Task: estimate the PBEsol result for Sc$_{4}$AsBi$_{3}$ (Cmmm).
Answer: cell volume per atom 24.5 Å^3/atom

Q: What does vdW-DF-cx give for Cu$_{3}$Sn (P6$_{3}$/mmc)?
A: The density of states N(E) averaged over approximately E$_{F}$ ± 0.4 eV is 0.258 states/eV per atom.

Q: What does r2SCAN+D3(BJ) give for a neutral B$_{\mathrm{i}}$ center in Sb$_{3}$Te$_{2}$S (P$\bar{3}$m1) (48-atom supercell, referenced to the pure elements) (remark: doubtful)?
A: The defect formation energy is 2.56 eV.

Q: What does HSE06 give for a neutral Pb$_{\mathrm{Th}}$ center in Rb$_{2}$ThPbS$_{4}$ (P2/m) (periodic cell with 32 atoms) (remark: doubtful)?
A: The total spin moment m$_{s}$ of the cell is 2 μ_B.

Q: What does r2SCAN+rVV10 give for a Sb$_{\mathrm{Se}}$ center (next to 1 Cd, 1 Mg and 2 Zn) in MgCdZn$_{2}$Se$_{4}$ (Cm) (on 1 of 16 sublattice sites) (remark: doubtful: it includes the strain energy of another functional's geometry)?
A: The energy of substitution is 2.86 eV.

Task: estimate the MACE-MPA-0 (machine-learned potential) result for Bi$_{3}$SbTe$_{6}$ (P2$_{1}$/m) (remark: without LO-TO splitting).
Answer: maximum zone-center phonon frequency (no LO-TO splitting) 151 cm^-1

Q: What does LDA give for Y2Au2Hg3 (C2/m)?
A: The density of states N(E) averaged over approximately E$_{F}$ ± 0.4 eV is 0.548 states/eV per atom.

Q: What does HSE06 give for a P$_{\mathrm{C}}$ center in V$_{3}$SiC (Cmcm) (on 1 of 6 sublattice sites)?
A: The energy of substitution is 1.74 eV.

Q: What does r2SCAN+D3(BJ) give for Ca$_{4}$Al$_{3}$GaAs$_{4}$O$_{4}$ (Cm)?
A: The directionally averaged hole effective mass (harmonic mean) is 0.302 m_e.

Q: What does LDA give for Fe substituting for Se (site 1 of 2) in β-SeO2 (Pmc21) (25% Fe)?
A: The total spin moment m$_{s}$ of the cell is 4 μ_B and the largest local spin magnetic moment μ$_{spin}$ is 2.910 μ_B.

Task: estimate the r²SCAN result for a Nb$_{\mathrm{Te}}$ center (3-fold site) in Ga$_{2}$Te$_{5}$ (I4/m) (on 1 of 20 sublattice sites).
Answer: total spin moment m$_{s}$ of the cell 1 μ_B and largest local spin magnetic moment μ$_{spin}$ 0.669 μ_B

Task: estimate the PBEsol result for a neutral C$_{\mathrm{i}}$ center in Ca$_{3}$Ga$_{4}$Al$_{2}$ (C2/m) (periodic cell with 27 atoms).
Answer: density of states N(E) averaged over approximately E$_{F}$ ± 0.4 eV 0.398 states/eV per atom